Calculated properties

| Compound | Symmetry | System | Method | Remark | Result |
|---|---|---|---|---|---|
| extra Y atom in organosilicate glass (SiCOH) with one methyl group to three Si | - | in the 0 charge state, mean over the most stable site of each cell | r2SCAN | the glass is a bond-switching model | QTAIM charge of Y 2.22 e; net spin magnetization 1 μB |
| an extra Y atom in amorphous sp²-bonded BN | - | charge +1, mean over cells' lowest sites | r2SCAN | the glass is a bond-switching model | QTAIM charge of Y 2.08 e; net spin magnetization 0.0 μB |
| Y_i in amorphous W64B20N16 | - | initially placed in the largest voids and relaxed, averaged over sites | r2SCAN | a learned potential made the glass | q_Bader(Y) at the lowest-barrier saddle point 1.57 e; Bader volume of Y at the transition state of the easiest hop 12.7 Å^3; local moment on the Y atom at the top of the lowest migration barrier 0 μB; distance from Y to its nearest atom at the easiest hop's saddle 2.21 Å |
| Y on W's site in amorphous Ta40W35Si25 | - | mean over sites | r2SCAN | a learned potential made the glass | QTAIM charge of Y 1.28 e; atomic volume of Y from Bader analysis 13.3 Å^3; Y magnetic moment 0 μB; d_min(Y–X), X = any neighbouring atom 2.60 Å |
| Y on Ti's site in amorphous Ti47N33O20 | - | mean over sites | r2SCAN | a learned potential made the glass | QTAIM charge of Y 1.83 e; atomic volume of Y from Bader analysis 11.9 Å^3; Y magnetic moment 0 μB; d_min(Y–X), X = any neighbouring atom 2.21 Å |
| monoclinic hafnium oxide | P21/c | complex of a F substitutional on O and an Y substitutional on Hf, charge 0, on the O site with 3 Hf at 2.04 to 2.14 Å, atom: Y with 6 O at 2.15 to 2.33 Å and 1 F at 2.24 Å, part of the defect | r2SCAN | - | ground-state q_Bader(Y) 2.24 e |
| HZO | Pc | complex of a N substitutional on O and an Y substitutional on Hf, polar orthorhombic phase, Hf and Zr in alternate (001) planes, charge +2, on the O site with 2 Zr at 2.04 to 2.16 Å and 1 Hf at 2.13 Å, atom: Y with 7 O at 2.14 to 2.98 Å, part of the defect | r2SCAN | - | ground-state q_Bader(Y) 2.24 e |